## amorphous Si62B38 oxide
r2SCAN+rVV10 results
remark: a learned potential made the glass
specific heat capacity in the harmonic approximation at 500 K: 1.04 J/(g K)
specific heat capacity in the harmonic approximation at 600 K: 1.12 J/(g K)

## a-Zn0.64Sn0.29Ga0.07O1.32
r2SCAN+rVV10 results
remark: a learned potential made the glass
specific heat capacity in the harmonic approximation at 100 K: 0.203 J/(g K)
specific heat capacity in the harmonic approximation at 150 K: 0.292 J/(g K)
specific heat capacity in the harmonic approximation at 200 K: 0.359 J/(g K)
specific heat capacity in the harmonic approximation at 250 K: 0.409 J/(g K)
specific heat capacity in the harmonic approximation at 300 K: 0.444 J/(g K)
specific heat capacity in the harmonic approximation at 400 K: 0.489 J/(g K)

## Fe0.63P0.15Ta0.14Nb0.08 metallic glass
r²SCAN results
remark: a learned potential made the glass
specific heat capacity in the harmonic approximation at 100 K: 0.188 J/(g K)
specific heat capacity in the harmonic approximation at 150 K: 0.250 J/(g K)
specific heat capacity in the harmonic approximation at 200 K: 0.282 J/(g K)
specific heat capacity in the harmonic approximation at 250 K: 0.301 J/(g K)
specific heat capacity in the harmonic approximation at 300 K: 0.312 J/(g K)
specific heat capacity in the harmonic approximation at 400 K: 0.324 J/(g K)

## a-Nb0.71La0.29O2.21
r2SCAN+rVV10 results
remark: a learned potential made the glass
specific heat capacity in the harmonic approximation at 100 K: 0.189 J/(g K)
specific heat capacity in the harmonic approximation at 150 K: 0.277 J/(g K)
specific heat capacity in the harmonic approximation at 200 K: 0.343 J/(g K)
specific heat capacity in the harmonic approximation at 250 K: 0.392 J/(g K)
specific heat capacity in the harmonic approximation at 300 K: 0.429 J/(g K)
specific heat capacity in the harmonic approximation at 400 K: 0.476 J/(g K)

## amorphous silicon aluminum boron oxynitride (Al/(Si+Al+B) = 0.38, B/(Si+Al+B) = 0.22, N/(N+O) = 0.17)
r2SCAN+rVV10 results
remark: a learned potential made the glass
specific heat capacity in the harmonic approximation at 100 K: 0.250 J/(g K)
specific heat capacity in the harmonic approximation at 150 K: 0.413 J/(g K)
specific heat capacity in the harmonic approximation at 200 K: 0.555 J/(g K)
specific heat capacity in the harmonic approximation at 250 K: 0.676 J/(g K)
specific heat capacity in the harmonic approximation at 300 K: 0.776 J/(g K)
specific heat capacity in the harmonic approximation at 400 K: 0.928 J/(g K)

## a-In0.6Ga0.35Sn0.05Ox
r2SCAN+rVV10 results
remark: a learned potential made the glass
specific heat capacity in the harmonic approximation at 100 K: 0.174 J/(g K)
specific heat capacity in the harmonic approximation at 150 K: 0.254 J/(g K)
specific heat capacity in the harmonic approximation at 200 K: 0.316 J/(g K)
specific heat capacity in the harmonic approximation at 250 K: 0.362 J/(g K)
specific heat capacity in the harmonic approximation at 300 K: 0.395 J/(g K)
specific heat capacity in the harmonic approximation at 400 K: 0.437 J/(g K)

## non-crystalline Si0.63Zn0.37Ox
r2SCAN+rVV10 results
remark: a learned potential made the glass
specific heat capacity in the harmonic approximation at 500 K: 0.790 J/(g K)
specific heat capacity in the harmonic approximation at 600 K: 0.833 J/(g K)

## a-Al0.8Y0.2Ox
r2SCAN+rVV10 results
remark: a learned potential made the glass
specific heat capacity in the harmonic approximation at 100 K: 0.214 J/(g K)
specific heat capacity in the harmonic approximation at 150 K: 0.358 J/(g K)
specific heat capacity in the harmonic approximation at 200 K: 0.482 J/(g K)
specific heat capacity in the harmonic approximation at 250 K: 0.583 J/(g K)
specific heat capacity in the harmonic approximation at 300 K: 0.661 J/(g K)
specific heat capacity in the harmonic approximation at 400 K: 0.769 J/(g K)

## Zr0.67B0.22Nb0.11 metallic glass
r²SCAN results
remark: a learned potential made the glass
specific heat capacity in the harmonic approximation at 100 K: 0.195 J/(g K)
specific heat capacity in the harmonic approximation at 150 K: 0.244 J/(g K)
specific heat capacity in the harmonic approximation at 200 K: 0.273 J/(g K)
specific heat capacity in the harmonic approximation at 250 K: 0.291 J/(g K)
specific heat capacity in the harmonic approximation at 300 K: 0.302 J/(g K)
specific heat capacity in the harmonic approximation at 400 K: 0.316 J/(g K)

## a-Hf0.54Al0.46O1.77
r2SCAN+rVV10 results
remark: a learned potential made the glass
specific heat capacity in the harmonic approximation at 100 K: 0.133 J/(g K)
specific heat capacity in the harmonic approximation at 150 K: 0.207 J/(g K)
specific heat capacity in the harmonic approximation at 200 K: 0.270 J/(g K)
specific heat capacity in the harmonic approximation at 250 K: 0.319 J/(g K)
specific heat capacity in the harmonic approximation at 300 K: 0.356 J/(g K)
specific heat capacity in the harmonic approximation at 400 K: 0.406 J/(g K)

## a-Zr0.9Al0.1O1.95
r2SCAN+rVV10 results
remark: a learned potential made the glass
specific heat capacity in the harmonic approximation at 500 K: 0.564 J/(g K)
specific heat capacity in the harmonic approximation at 600 K: 0.583 J/(g K)

## amorphous silicon aluminum magnesium zirconium oxynitride (Al/(Si+Al+Mg+Zr) = 0.15, Mg/(Si+Al+Mg+Zr) = 0.13, Zr/(Si+Al+Mg+Zr) = 0.11, N/(N+O) = 0.45)
r2SCAN+rVV10 results
remark: a learned potential made the glass
specific heat capacity in the harmonic approximation at 500 K: 0.878 J/(g K)
specific heat capacity in the harmonic approximation at 600 K: 0.932 J/(g K)

## amorphous Co59Fe30P11
r²SCAN results
remark: a learned potential made the glass; some cells are partly ordered
specific heat capacity in the harmonic approximation at 100 K: 0.240 J/(g K)
specific heat capacity in the harmonic approximation at 150 K: 0.327 J/(g K)
specific heat capacity in the harmonic approximation at 200 K: 0.373 J/(g K)
specific heat capacity in the harmonic approximation at 250 K: 0.399 J/(g K)
specific heat capacity in the harmonic approximation at 300 K: 0.414 J/(g K)
specific heat capacity in the harmonic approximation at 400 K: 0.431 J/(g K)

## amorphous B67Si24N9 at 2.292 g/cm³
r2SCAN+rVV10 results
remark: a learned potential made the glass
specific heat capacity in the harmonic approximation at 100 K: 0.235 J/(g K)
specific heat capacity in the harmonic approximation at 150 K: 0.447 J/(g K)
specific heat capacity in the harmonic approximation at 200 K: 0.647 J/(g K)
specific heat capacity in the harmonic approximation at 250 K: 0.820 J/(g K)
specific heat capacity in the harmonic approximation at 300 K: 0.962 J/(g K)
specific heat capacity in the harmonic approximation at 400 K: 1.17 J/(g K)

## a-La0.59Hf0.31Zr0.05Te0.05O1.71
r2SCAN+rVV10 results
remark: a learned potential made the glass
specific heat capacity in the harmonic approximation at 100 K: 0.152 J/(g K)
specific heat capacity in the harmonic approximation at 150 K: 0.216 J/(g K)
specific heat capacity in the harmonic approximation at 200 K: 0.261 J/(g K)
specific heat capacity in the harmonic approximation at 250 K: 0.292 J/(g K)
specific heat capacity in the harmonic approximation at 300 K: 0.314 J/(g K)
specific heat capacity in the harmonic approximation at 400 K: 0.340 J/(g K)

## Fe0.68B0.16Ni0.12Mo0.02Si0.02 metallic glass
r²SCAN results
remark: a learned potential made the glass
specific heat capacity in the harmonic approximation at 100 K: 0.233 J/(g K)
specific heat capacity in the harmonic approximation at 150 K: 0.329 J/(g K)
specific heat capacity in the harmonic approximation at 200 K: 0.385 J/(g K)
specific heat capacity in the harmonic approximation at 250 K: 0.420 J/(g K)
specific heat capacity in the harmonic approximation at 300 K: 0.442 J/(g K)
specific heat capacity in the harmonic approximation at 400 K: 0.467 J/(g K)

## a-Zn0.46Sn0.23Ge0.17W0.14O1.68
r2SCAN+rVV10 results
remark: a learned potential made the glass
specific heat capacity in the harmonic approximation at 500 K: 0.485 J/(g K)
specific heat capacity in the harmonic approximation at 600 K: 0.502 J/(g K)

## amorphous silicon magnesium boron oxynitride (Mg/(Si+Mg+B) = 0.23, B/(Si+Mg+B) = 0.16, N/(N+O) = 0.47)
r2SCAN+rVV10 results
remark: a learned potential made the glass
specific heat capacity in the harmonic approximation at 500 K: 1.02 J/(g K)
specific heat capacity in the harmonic approximation at 600 K: 1.09 J/(g K)

## amorphous La74Al15Zr6Hf5 oxide
r2SCAN+rVV10 results
remark: a learned potential made the glass
specific heat capacity in the harmonic approximation at 500 K: 0.402 J/(g K)
specific heat capacity in the harmonic approximation at 600 K: 0.412 J/(g K)

## amorphous Ta50Ti30La20 oxide
r2SCAN+rVV10 results
remark: a learned potential made the glass
specific heat capacity in the harmonic approximation at 500 K: 0.417 J/(g K)
specific heat capacity in the harmonic approximation at 600 K: 0.432 J/(g K)

## a-Si0.69Ge0.31O2
r2SCAN+rVV10 results
remark: a learned potential made the glass
specific heat capacity in the harmonic approximation at 500 K: 0.811 J/(g K)
specific heat capacity in the harmonic approximation at 600 K: 0.861 J/(g K)

## a-Al0.66Si0.34O1.67
r2SCAN+rVV10 results
remark: a learned potential made the glass
specific heat capacity in the harmonic approximation at 100 K: 0.237 J/(g K)
specific heat capacity in the harmonic approximation at 150 K: 0.404 J/(g K)
specific heat capacity in the harmonic approximation at 200 K: 0.549 J/(g K)
specific heat capacity in the harmonic approximation at 250 K: 0.670 J/(g K)
specific heat capacity in the harmonic approximation at 300 K: 0.768 J/(g K)
specific heat capacity in the harmonic approximation at 400 K: 0.909 J/(g K)

## a-Fe-Ge (40 at.% Ge, balance Fe)
r²SCAN results
remark: a learned potential made the glass; some cells are partly ordered
specific heat capacity in the harmonic approximation at 100 K: 0.247 J/(g K)
specific heat capacity in the harmonic approximation at 150 K: 0.314 J/(g K)
specific heat capacity in the harmonic approximation at 200 K: 0.347 J/(g K)
specific heat capacity in the harmonic approximation at 250 K: 0.364 J/(g K)
specific heat capacity in the harmonic approximation at 300 K: 0.374 J/(g K)
specific heat capacity in the harmonic approximation at 400 K: 0.384 J/(g K)

## a-Hf0.53W0.28Ge0.12Ti0.07O2.28
r2SCAN+rVV10 results
remark: a learned potential made the glass; the cells have voids
specific heat capacity in the harmonic approximation at 100 K: 0.135 J/(g K)
specific heat capacity in the harmonic approximation at 150 K: 0.197 J/(g K)
specific heat capacity in the harmonic approximation at 200 K: 0.245 J/(g K)
specific heat capacity in the harmonic approximation at 250 K: 0.282 J/(g K)
specific heat capacity in the harmonic approximation at 300 K: 0.309 J/(g K)
specific heat capacity in the harmonic approximation at 400 K: 0.347 J/(g K)